Computed values

- LiNbO2 (P63/mmc), (11-20) surface, 7.2 Å film: DFT-r2SCAN (remark: doubtful: it includes the strain energy of another functional's geometry) E<sub>surf</sub> 2.42 J/m^2
- Sc<sub>4</sub>AlN<sub>5</sub> (C2/m, no. 12): PET-OMAD-S (machine-learned potential) average volume per atom 10.6 Å³ per atom
- Fe3NiP2 (Pmn21), (100) surface, 3.5 Å film: WC workfunction 4.42 eV
- Cd<sub>10</sub>Se<sub>8</sub>TeS (C222, no. 21): PET-MAD-S 1.6+D3(BJ) (machine-learned potential) VRH shear modulus G 14.27 GPa, Hill-averaged Young's modulus 39.08 GPa, highest zone-center phonon frequency of the computed cell 269.7 cm⁻¹, enthalpy of mixing ΔH<sub>mix</sub> from the I-4m2 end members Cd<sub>5</sub>Se<sub>4</sub>Te and Cd<sub>5</sub>Se<sub>4</sub>S 0.864 meV/atom, polycrystalline Poisson's ratio ν (Hill average) 0.369, polycrystalline longitudinal sound velocity 3.518 km/s
- Si<sub>4</sub>GeC<sub>3</sub> (Cm, no. 8), V<sub>Si</sub><sup>0</sup> defect (site 1 of 4), supercell of 32 atoms: DFT-PBE electronic density of states near the Fermi level (within about 0.4 eV) 0.100 states/eV per atom
- PtCu<sub>3</sub>Al<sub>6</sub> (P3m1, no. 156), Al<sub>Cu</sub><sup>0</sup> defect (site 2 of 3), supercell of 30 atoms: rev-vdW-DF2 electronic density of states near the Fermi level (within about 0.4 eV) 0.267 states/eV per atom
- Ag2Al3 (C2/m): DFT-PBE minimum atomic pair distance r<sub>min</sub> 2.679 angstrom
- GeSi<sub>3</sub> (R-3m, no. 166), N<sub>Ge</sub> defect, 1 in every 8 substituted: DFT (LDA) (remark: doubtful: it includes the strain energy of another functional's geometry) energy of substitution 0.86 eV
- HgTeWO<sub>6</sub>(100) (P-42<sub>1</sub>m, no. 113), 10.6 Å thick: DFT-PBE ionization potential 7.52 eV
- SiGe(100) (Ama2, no. 40), H-capped slab of thickness 7.8 Å: PBE0@PBE theoretical minimum direct band gap 2.424 eV
- Co<sub>2</sub>HfSi<sub>2</sub>(100) (I4/mmm, no. 139), 3.7 Å thick: PET-OMat-S (machine-learned potential) E<sub>surf</sub> 2.25 J/m^2
- Co3NiSi8 (Pm-3m), As substituting for Si, 1 in 16: DFT-PBEsol electronic density of states near the Fermi level (within about 0.4 eV) 0.253 states/eV per atom